Crystal & Symmetry & Case & Method & Remark & Result & lab value \\
\hline
Ba$_3$CdO$_4$ & #65 & - & PBEsol & - & computed band-gap energy 1.54 eV & - \\
B4NP2As & Pm & - & GFN1-xTB (tight binding) & - & Voigt–Reuss–Hill shear modulus 103.7 GPa; E$_{Hill}$ 262.6 GPa; polycrystalline Poisson's ratio ν (Hill average) 0.266; calculated Vickers hardness (empirical relation) 15.66 GPa; polycrystalline longitudinal sound velocity 9.273 km/s; transverse sound velocity v$_t$ of the polycrystalline aggregate 5.237 km/s & - \\
Sn$_3$Te & #123 & - & MS0 & doubtful & mean density of states in a window of roughly ±0.2 eV centred on E$_F$ 0.511 states/eV per atom; average v$_F$ 7.619 10⁵ m/s & - \\
CaMgS$_2$O$_8$ & #148 & - & PBEsol & - & average ε$_∞$ 2.872; static refractive index n(0) averaged over directions 1.695; birefringence Δn (n$_e$ − n$_o$) -0.031; lowest optical phonon frequency at Γ (imaginary shown as negative) 35.35 cm-1 & - \\
Hf2ZrRh & P4/mmm & - & HSE06 & - & cell volume per atom 19.9 Å3/atom & - \\
GaTaO$_4$ & #65 & +3% uniaxial strain along [100] & PET-MAD-S 1.6 (machine-learned potential) & - & direction-averaged lattice contribution to the thermal conductivity at 300 K 14.66 W m⁻¹ K⁻¹; κ$_l$,avg (300 K, no isotope scattering) 14.69 W m⁻¹ K⁻¹ & - \\
RuRhPt$_2$ & #123 & - & PBEsol & - & Debye temperature Θ$_D$ from the average sound velocity 397.8 K & - \\
CuAl2AsSe2 & I-4m2 & - & r2SCAN & without LO-TO splitting & highest optical phonon frequency at Γ 406 cm-1 & - \\
CsAgC$_2$ & #131 & - & AM05 & - & cell volume per atom 30.9 Å3/atom & - \\
YRh$_2$B$_2$C & #139 & - & HSE06 & - & computed band-gap energy 0.00 eV & - \\
AgNO3 & R-3c & +4.5% shear strain between [0001] and [11-20] & r2SCAN+D4 & - & average ε$_∞$ 3.478; static refractive index n(0) averaged over directions 1.865 & unstrained AgNO3 (Pbca): refractive index = 1.744 (293 K) \\
ZnNi$_2$Ga & #123 & - & r2SCAN & - & formation energy per atom -0.32 eV atom⁻¹ & - \\
Sr$_2$Bi$_2$O$_2$S$_3$ & #12 & - & optB86b-vdW & doubtful: it includes the strain energy of another functional's geometry & formation energy per atom -1.73 eV atom⁻¹ & - \\
SrMgTe$_2$ & #166 & - & LDA & - & computed band-gap energy 1.68 eV & - \\
BeCu$_2$SnTe$_4$ & #82 & - & PBEsol & - & cell volume per atom 26.4 Å3/atom & - \\
YGa2Ge2 & I4/mmm & - & r2SCAN & - & mean density of states in a window of roughly ±0.2 eV centred on E$_F$ 0.327 states/eV per atom; Drude plasma energy ħω_p averaged over directions 7.177 eV; free-carrier plasma energy in the ab plane 8.520 eV; intraband plasma frequency ω$_p$ (E ∥ c) 3.057 eV; ρ × λ (directional average) 10.80 10⁻¹⁶ Ω m²; basal-plane ρλ 7.912 10⁻¹⁶ Ω m² & - \\